{"compound": "Co4Mo", "space_group": "I4/m", "method": "r²SCAN", "magnetic moment [μ_B/atom]": 1.12}